BaNi₂Ga₂ (1 0 0) (I4/mmm), t_film = 10.4 Å; HSE06 (remark: doubtful: it includes the strain energy of another functional's geometry); surface energy σ: 0.9 J/m²
KAuSe2 (P4/mbm), neutral K vacancy, 32-atom cell; r²SCAN; mean radial displacement of the defect's first coordination shell (positive outward): -0.019 Å; maximum host-atom displacement Δr_max: 0.341 Å
layered LiMoO₂ (R-3m), neutral V_Li, 28 atoms per supercell; optB88-vdW (remark: doubtful: a reported test of magnetic order or of stability may not show what is said of it); density of states within about 0.4 eV of the Fermi energy: 0.345 states/eV per atom
Ba₄SrSn₃O₁₂ (Im-3m), neutral Hᵢ, supercell size: 40 atoms, reference: pure elements; HSE06 (remark: doubtful: it includes the strain energy of another functional's geometry); defect formation enthalpy ΔH_f: -2.4 eV